1. ilmenite-type NbLiO3: HSEsol theoretical widest gap near the Fermi level 5.611 eV, theoretical gap between filled and empty levels 5.611 eV [measured: NbLiO3 (R3c): optical gap = 3.85 eV (single crystal, congruent composition, absorption edge at 322 nm)]
2. Hg5CdSTe5 (Cm), neutral Te_Hg (site 5 of 5), 36-atom host supercell: HISS (remark: doubtful) theoretical widest gap near the Fermi level 0.528 eV, theoretical gap between filled and empty levels 0.528 eV